Sc$_2$SiGeO$_7$ (#4)
functional: DFT-r2SCAN
formation energy: -3.12 eV atom⁻¹

Sc14HfTi (Amm2)
functional: r²SCAN+SOC
electronic DOS in a window of about ±0.4 eV centered on the Fermi energy: 1.546 states/eV per atom

D03 Fe$_3$Al, Re incorporated on the Fe sublattice ($\mathrm{Re_{Fe}}$) (next to 8 Fe), 1/24 substitution
functional: DFT-r2SCAN
electronic DOS in a window of about ±0.4 eV centered on the Fermi energy: 0.812 states/eV per atom
spin polarisation in the vicinity of the Fermi level: -46.05 %
maximum site-projected spin moment: 2.743 μB

intermetallic RhPtGa$_4$ (#123), neutral Pt-on-Rh antisite defect ($\mathrm{Pt_{Rh}}$), 48-atom host supercell
functional: optPBE-vdW
remark: doubtful
electronic DOS in a window of about ±0.4 eV centered on the Fermi energy: 0.446 states/eV per atom

cadmium mercury telluride CdHgTe$_2$, Zn incorporated on the Hg sublattice ($\mathrm{Zn_{Hg}}$) in a sheet, 1/8 substitution
functional: AM05
remark: doubtful
ionization potential (IP): 5.30 eV

intermetallic W$_3$MoRu$_{12}$ (#25), neutral W-on-Ru antisite defect ($\mathrm{W_{Ru}}$) (site 2 of 8), relative to the pure elements, supercell of 32 atoms
functional: rev-vdW-DF2
remark: doubtful: it includes the strain energy of another functional's geometry
defect formation enthalpy ΔH$_f$: 0.56 eV

intermetallic LaCu$_3$ (#194)
functional: DFT-r2SCAN
mean atomic volume: 18.8 Å3/atom

yttrium bismuth oxide Y$_2$BiO$_2$ (#139), Se incorporated on the O sublattice ($\mathrm{Se_{O}}$), 1/10 substitution
functional: DFT (LDA)
electronic DOS in a window of about ±0.4 eV centered on the Fermi energy: 0.136 states/eV per atom

intermetallic IrCo$_2$Ni (#123), Al incorporated on the Co sublattice ($\mathrm{Al_{Co}}$), 1/16 substitution
functional: DFT-r2SCAN
substitution energy: -1.39 eV

intermetallic CaSc$_2$Zn$_9$(100) surface (#12), thickness t = 8.5 Å
functional: DFT-PBEsol
work function: 3.96 eV

intermetallic Sr$_3$Ca$_5$ (#65), La incorporated on the Ca sublattice ($\mathrm{La_{Ca}}$) (site 2 of 3), 1/20 substitution
functional: optB88-vdW
remark: doubtful: it includes the strain energy of another functional's geometry
substitution energy: 0.32 eV

double perovskite La$_2$CoPtO$_6$(010) surface, thickness t = 11.6 Å
functional: DFT-PBEsol
E$_{vac}$ − E$_{CBM}$: 4.75 eV

sodium palladium selenide Na$_2$PdSe$_2$ (#36), (100) slab, thickness t = 3.7 Å
functional: DFT-HSE06
calculated direct band gap: 2.059 eV

intermetallic In$_2$Al (#15)
functional: PET-MAD-S 1.6 (machine-learned potential)
remark: doubtful
mean atomic volume: 23.0 Å3/atom

TiAuCuIn (F-43m), (110) surface, 9.0 Å film
functional: DFT-PBEsol
calculated band-gap energy: 0.00 eV

hafnium tantalum silicide HfTaSi, (100)-cut slab, ~11 Å thick, indexed on the ordered crystal's axes, outermost Ta replaced by Zr
functional: DFT-HSE06
calculated band-gap energy: 0.00 eV